Within DFT (LDA), polar orthorhombic (Pca21) HfO2 with Al on 12.5% of the cation sites and compensating vacancies on 3.12% of the O sites (stress-free, one quasi-random Hf28Al4O62 cell, single domain, axis 1 the long one and 3 along the polarization as counted from fluorite) (remark: not checked against measurements; a more distorted form of the stress-free polar phase is lower) is found to have a piezoelectric constant d33,f of a clamped film (along c) of -5.83 pm/V. Within hybrid DFT (HSE06), Sn_Mo in free-standing monolayer 2H-MoTe2 (remark: not checked against measurements) is found to have a formation energy when neutral (from α-Sn and bcc Mo) of 3.33 eV. Within PBE0-D3(BJ)//ωB97X-D3(BJ), the gas-phase reaction RuO4 + Si(OH)(NH2)3 → RuO3(OSi(NH2)3)(OH) (second reactant: a molecular model of a silanol on nitride; surface modeled: silicon nitride) (remark: not checked against measurements) is found to have an activation enthalpy at 298 K (from separated reactants, singlet path) of 107.1 kJ/mol. An ordered monolayer of the phosphonic acid C6H2F5O3P (R-PO(OH)2 → RPO3H* + ½ H2, R = pentafluorophenyl) on bare Cu(111) was studied in BEEF-vdW on rev-vdW-DF2 geometries (remark: this kind of calculation missed its lab check), where its packing density with the lowest energy per molecule (out of 2.6, 3.04 and 3.64) equals 3.04 molecules/nm². Within optB88-vdW//rev-vdW-DF2, the conversion of adsorbed C2H2 and adsorbed oxygen into adsorbed CHC and adsorbed OH on Mo(111) (remark: not checked against measurements) is found to have a reaction energy (each species adsorbed separately) of 0.27 eV. the gas-phase dissociation SiCl3(NMe2)⁺ → SiCl3⁺ + NMe2 was studied in ωB97M-V//ωB97X-D3(BJ) (remark: not checked against measurements), where its dissociation energy at 0 K equals 3.41 eV. Within RPBE, Cu at the Σ11 (113)[1-10] symmetric tilt grain boundary in fcc Al (one solute atom per 0.93 nm²) (remark: only its sign in r2SCAN was checked against measurements) is found to have a Rice-Wang change in the work of separation per solute atom (negative if embrittling) (solute at its most stable site on either fracture surface) of -0.01 eV. Within r2SCAN+rVV10, w-GaN:Lu with Lu at 41.7% of cation sites (zero external stress, single Ga28Lu20N48 SQS cell, lowest-lying free (unconstrained) switching path found, 48-f.u. cell) (remark: not checked against measurements) is found to have a switching barrier of 68.1 meV per formula unit. Within r2SCAN+rVV10, In adatom on free-standing monolayer InSe (remark: depends on the cell's size; such values missed their lab check) is found to have a transition level above valence band (0/-1) of 2.25 eV, a transition level below conduction band (0/-1) of -0.18 eV and a transition level relative to the vacuum level (0/-1) of -4.02 eV. a Si dangling bond (backed by two N and one O) near the interface of Si4O5N2 on Si(001) (4.1 Å into the amorphous Si4O5N2 from interface 1, total charge 0, reaction: Si• + HF → Si-F + H) was studied in DFT (r2SCAN) (remark: one path at one site in one model; only H's modes are counted; not checked against measurements), where its zero-point correction to the forward barrier (with hydrogen) equals -0.170 eV, its zero-point correction to the forward barrier (with deuterium) equals -0.120 eV, its zero-point correction to the reverse barrier (with hydrogen) equals 0.078 eV, its zero-point correction to the reverse barrier (with deuterium) equals 0.055 eV, its zero-point correction to the reaction energy (with hydrogen) equals -0.248 eV and its zero-point correction to the reaction energy (with deuterium) equals -0.175 eV. B on O's site in MgO (space group Fm-3m) was studied in hybrid DFT (HSE06) (remark: the host's gap may be too narrow), where its transition level above valence band (+4/+3) equals 1.64 eV, its transition level below conduction band (+4/+3) equals 4.90 eV, its transition level above valence band (+3/0) equals 3.48 eV, its transition level below conduction band (+3/0) equals 3.06 eV, its transition level above valence band (0/-1) equals 4.86 eV and its transition level below conduction band (0/-1) equals 1.68 eV. Within PBEsol on r2SCAN geometries, an O vacancy (2.0 Å into the monoclinic ZrO2(010) from the electrode's outer plane; nearest its centre are O at 0.9 Å, Zr at 2.1 Å and Ti at 2.2 Å) in a stack of TiN(001)/m-ZrO2(010)/TiN(001) (+5.5 O/nm²) (remark: atoms' shifts narrowly missed their lab check; one small model of the interface; includes a wider rearrangement of the stack; atoms move off their sites; the defect has rebonded away from its first site) is found to have an initial-state O 1s binding-energy shift caused by the defect (one atom 2.9 Å from the defect's centre) of 0.05 eV, an initial-state O 1s binding-energy shift caused by the defect (one atom 3.2 Å from the defect's centre, the lower in value of 2 sorts there) of -0.14 eV, an initial-state O 1s binding-energy shift caused by the defect (one atom 3.2 Å from the defect's centre, the higher in value of 2 sorts there) of 0.11 eV, an initial-state N 1s binding-energy shift caused by the defect (one atom 3.4 Å from the defect's centre) of 0.24 eV and an initial-state Ti 2p binding-energy shift caused by the defect (one atom 3.4 Å from the defect's centre) of 0.09 eV.